Computed values

* α-vanadium pentoxide, [010]–[001] shear strain: +0.75%: r2SCAN energy relative to the unstrained cell 0.092 meV/atom, shear stress 0.299 GPa
* Mo2STe3 (P3m1), +2% biaxial strain in the (0001) plane: LDA energy relative to the unstrained cell 10.26 meV/atom, mean in-plane stress, positive in tension 3.544 GPa
* LaGaN2 (P3121), -3.6% uniaxial strain along [0001], other dimensions held: PBEsol energy relative to the unstrained cell 13.87 meV/atom, uniaxial stress, positive in tension -8.385 GPa
* CsSn2Br5 (cesium tin bromide) (I4/mcm), uniaxial strain ε = -3% along [110]: CHGNet 0.3.0 (machine-learned potential) energy relative to the unstrained cell 0.845 meV/atom, uniaxial stress, positive in tension -0.251 GPa
* Mg2In3 intermetallic (R-3m), -4.5% (11-20) biaxial strain: SevenNet-0 (machine-learned potential) energy relative to the unstrained cell 9.240 meV/atom, mean in-plane stress, positive in tension -1.376 GPa
* Yb2AgAuIn4 intermetallic (Amm2), uniaxial strain ε = +3% along [010]: r2SCAN energy relative to the unstrained cell 4.784 meV/atom, uniaxial stress, positive in tension 2.301 GPa
* ordered ZnS0.5Se0.5 (Cm), +1% axial strain along [100] at fixed cross-section: Stillinger-Weber (force field) energy relative to the unstrained cell 0.755 meV/atom, uniaxial stress, positive in tension 1.137 GPa
* MgPb5Se3Te3 (P3m1), -1.5% (11-20) biaxial strain: r2SCAN energy relative to the unstrained cell 3.500 meV/atom, mean in-plane stress, positive in tension -1.244 GPa
* ZnLaGeI (R-3m), +3.6% biaxial (0001) strain at constant perpendicular cell length: r2SCAN+D3(BJ) energy relative to the unstrained cell 22.99 meV/atom, mean in-plane stress, positive in tension 3.320 GPa
* Zr3Co4Si4 (Immm), -1.6% biaxial strain in the (001) plane: r2SCAN (remark: doubtful) energy relative to the unstrained cell 8.845 meV/atom
* ordered CdS0.5Se0.5 (P3m1), [11-20]–[1-100] shear strain: +3.38%: PET-OMAD-S (machine-learned potential) energy relative to the unstrained cell 1.398 meV/atom, shear stress 0.502 GPa
* KRuO3 (R-3), +4.5% biaxial strain in the (0001) plane, other dimensions held: r2SCAN (remark: doubtful) energy relative to the unstrained cell 52.48 meV/atom
* CuMoFe2Pt4 intermetallic (P4/mmm), +1.5% (001) biaxial strain: CHGNet 0.3.0 (machine-learned potential) energy relative to the unstrained cell 1.384 meV/atom, mean in-plane stress, positive in tension 0.907 GPa
* Ni3Sn4 intermetallic (C2/m), uniaxial strain ε = -1.2% along [100]: r2SCAN energy relative to the unstrained cell 1.282 meV/atom, uniaxial stress, positive in tension -1.917 GPa
* MgZnO2 (I-42d), -0.75% biaxial strain in the (001) plane: LDA energy relative to the unstrained cell 0.376 meV/atom, mean in-plane stress, positive in tension -0.727 GPa
* tetragonal InTe (I4/mcm), -0.8% biaxial strain in the (100) plane: BEEF-vdW energy relative to the unstrained cell 0.572 meV/atom, mean in-plane stress, positive in tension -0.321 GPa